According to ωB97M-V/SMD//B3LYP-D4, TS3 (aq.) for breaking the Y-O bond of cluster YF2(H2O)-OY(OH)2(H2O) (modelling Y2O3) with H2O2, its O-O bond intact (3 further explicit waters, etchant at 1 mol/L, a path on which the metal first binds the new group; at this point: H transfer) has an Y(central)–O(leaving) Wiberg index of 0.39, a central Y atomic charge (IAO) of 1.39 e and an IAO partial charge of the leaving oxygen atom of -0.87 e.
At the ωB97M-V/SMD//B3LYP-D4 level, the second transition state for Y–O bond cleavage in YCl2(H2O)-OY(OH)2(H2O) (Y2O3 cluster model) by HF in aqueous solution (3 further explicit waters, etchant at 1 mol/L, a path on which the metal first binds the new group; at this point: Y-O breaks) shows an Y(central)–O(leaving) Wiberg index of 0.08, a central Y atomic charge (IAO) of 1.32 e and an IAO partial charge of the leaving oxygen atom of -0.84 e.
According to ωB97M-V/SMD//B3LYP-D4, the third transition state in the aqueous cleavage of the Y-O bond of Y(OH)2(H2O)-OSi(OH)3 (a cluster model of a silicate of Y) by H3PO4 (3 further explicit waters, etchant at 1 mol/L, a path on which the metal first binds the new group; at this point: Y-O breaks) has an Y(central)–O(leaving) Wiberg index of 0.13 and an IAO partial charge of the leaving oxygen atom of -1.06 e.